Calculated properties

A (100)-oriented surface of Bi2Ba4O [I4mm, no. 107] (7.8-Å-thick slab) was studied in DFT-r2SCAN, where its mean distance to the closest neighbouring atom equals 2.976 Å, its distance between the top and bottom atomic planes of the slab equals 5.932 Å and its min. internuclear distance equals 2.571 Å.

Within DFT-PBEsol, a film, in (11-20) orientation, of Al2PtCa (~9 Å thick, indexed on the ordered crystal's axes, outermost Al replaced by In) is found to have a mean distance to the closest neighbouring atom of 2.637 Å, a z_max − z_min of the atomic positions of 7.013 Å and a shortest interatomic distance between a substituted site and the remainder of the film of 2.686 Å.

A film, in (110) orientation, of Zn3PtCa (~10 Å thick ({112} of the parent tetragonal lattice), outermost Ca replaced by Ba) was studied in DFT-PBEsol, where its mean distance to the closest neighbouring atom equals 2.582 Å, its z_max − z_min of the atomic positions equals 9.005 Å and its shortest interatomic distance between a substituted site and the remainder of the film equals 3.101 Å.

A (10-10)-oriented surface of In4Ag2PdBa [R-3m, no. 166] (6.7-Å-thick slab) was studied in DFT-r2SCAN, where its mean distance to the closest neighbouring atom equals 2.871 Å, its distance between the top and bottom atomic planes of the slab equals 6.593 Å and its min. internuclear distance equals 2.635 Å.

Within DFT-HSE06, a (100)-oriented surface of Zn4HgS3Se2 [Imm2, no. 44] (7.9-Å-thick slab) is found to have a mean distance to the closest neighbouring atom of 2.355 Å, a distance between the top and bottom atomic planes of the slab of 6.345 Å and a min. internuclear distance of 2.288 Å.

A (10-11)-oriented surface of In4CuPd2 [R-3m, no. 166] (7.3-Å-thick slab) was studied in DFT-r2SCAN, where its mean distance to the closest neighbouring atom equals 2.673 Å, its distance between the top and bottom atomic planes of the slab equals 5.563 Å and its min. internuclear distance equals 2.614 Å.

Within DFT-HSE06, a (010)-oriented surface of Bi2S2Se [Immm, no. 71] (5.5-Å-thick slab) is found to have a mean distance to the closest neighbouring atom of 2.618 Å, a distance between the top and bottom atomic planes of the slab of 2.752 Å and a min. internuclear distance of 2.535 Å.

Within DFT-r2SCAN, a (001)-oriented surface of Pt2Mg5 [C2/c, no. 15] (3.7-Å-thick slab) is found to have a mean distance to the closest neighbouring atom of 2.578 Å, a distance between the top and bottom atomic planes of the slab of 3.748 Å and a min. internuclear distance of 2.490 Å.

Within DFT-HSE06, a (11-20)-oriented surface of SnCsSb [P63mc, no. 186] (6.7-Å-thick slab) is found to have a mean distance to the closest neighbouring atom of 3.104 Å, a distance between the top and bottom atomic planes of the slab of 6.161 Å and a min. internuclear distance of 2.724 Å.

Within DFT-r2SCAN, a (0001)-oriented surface of Ni3Nb [P63/mmc, no. 194] (6.4-Å-thick slab) is found to have a mean distance to the closest neighbouring atom of 2.515 Å, a distance between the top and bottom atomic planes of the slab of 4.143 Å and a min. internuclear distance of 2.482 Å.

A (11-20)-oriented surface of Hf4SbAs2P [P-6m2, no. 187] (7.5-Å-thick slab) was studied in DFT-r2SCAN, where its mean distance to the closest neighbouring atom equals 2.609 Å, its distance between the top and bottom atomic planes of the slab equals 6.542 Å and its min. internuclear distance equals 2.507 Å.

The (010) surface of Ti3MoCo2Si3 [Amm2] (10.7 Å film) was studied in DFT-r2SCAN, where its mean distance to the closest neighbouring atom equals 2.402 Å, its distance between the top and bottom atomic planes of the slab equals 9.481 Å and its min. internuclear distance equals 2.245 Å.

A two-dimensional structure of MoWO6 [Pm, no. 6] (number of layers: 1) was studied in r²SCAN+rVV10, where its mean distance to the closest neighbouring atom equals 1.776 Å, its z_max − z_min of the atomic positions equals 6.335 Å, its cell parameter a equals 3.704 Å and its unit-cell edge length b equals 3.811 Å.

Within DFT-HSE06, a (010)-oriented surface of CdAg2SiSeTe3 [Cm, no. 8] (17.5-Å-thick slab) is found to have a mean distance to the closest neighbouring atom of 2.537 Å, a distance between the top and bottom atomic planes of the slab of 17.56 Å and a min. internuclear distance of 2.308 Å.

Within DFT-PBEsol, a (010)-oriented surface of V2MgSe4 [C2/m, no. 12] (6.8-Å-thick slab) is found to have a mean distance to the closest neighbouring atom of 2.402 Å, a distance between the top and bottom atomic planes of the slab of 5.806 Å and a min. internuclear distance of 2.343 Å.

A (010)-oriented surface of Mn2La2CGe2 [C2/m, no. 12] (6.1-Å-thick slab) was studied in DFT-PBEsol, where its mean distance to the closest neighbouring atom equals 2.200 Å, its distance between the top and bottom atomic planes of the slab equals 4.029 Å and its min. internuclear distance equals 1.791 Å.

A sheet of AgSeO3 [P-1] (1 layer) was studied in rev-vdW-DF2, where its mean distance to the closest neighbouring atom equals 1.826 Å, its z_max − z_min of the atomic positions equals 5.855 Å, its cell parameter a equals 3.741 Å and its unit-cell edge length b equals 5.634 Å.

A (100)-oriented surface of Ag3AsSe4 [Pmn21, no. 31] (15.9-Å-thick slab) was studied in DFT-r2SCAN, where its mean distance to the closest neighbouring atom equals 2.462 Å, its distance between the top and bottom atomic planes of the slab equals 15.42 Å and its min. internuclear distance equals 2.358 Å.

Within DFT-r2SCAN, the (11-20) surface of B2PSb [R3m] (5.2 Å film) is found to have a mean distance to the closest neighbouring atom of 1.987 Å, a distance between the top and bottom atomic planes of the slab of 4.131 Å and a min. internuclear distance of 1.871 Å.

Within DFT-PBEsol, a film, in (100) orientation, of Fe4YGe2 (ca. 7 Å thick, outermost germanium exchanged for silicon) is found to have a mean distance to the closest neighbouring atom of 2.362 Å, a z_max − z_min of the atomic positions of 6.640 Å and a shortest interatomic distance between a substituted site and the remainder of the film of 2.247 Å.

Within HSE06+D3, a two-dimensional structure of ZrHf2S3Se3 [P31m, no. 157] (3-layer slab) is found to have a mean distance to the closest neighbouring atom of 2.578 Å, a z_max − z_min of the atomic positions of 15.29 Å and an average layer spacing d_avg of 6.148 Å.

A (010)-oriented surface of Pb3S2Te [C2/c, no. 15] (6.5-Å-thick slab) was studied in DFT-r2SCAN, where its mean distance to the closest neighbouring atom equals 2.927 Å, its distance between the top and bottom atomic planes of the slab equals 4.710 Å and its min. internuclear distance equals 2.847 Å.

Within DFT-HSE06, a (11-20)-oriented surface of BiCaKI6 [P312, no. 149] (3.9-Å-thick slab) is found to have a mean distance to the closest neighbouring atom of 2.996 Å, a distance between the top and bottom atomic planes of the slab of 3.694 Å and a min. internuclear distance of 2.896 Å.

A film, in (001) orientation, of Rh5Cr2 (film thickness ca. 10 Å, Miller–Bravais indices {11-23} in the hexagonal parent, Au substitution at the outermost Rh positions) was studied in DFT-PBEsol (remark: doubtful), where its mean distance to the closest neighbouring atom equals 2.532 Å, its z_max − z_min of the atomic positions equals 9.802 Å and its shortest interatomic distance between a substituted site and the remainder of the film equals 2.649 Å.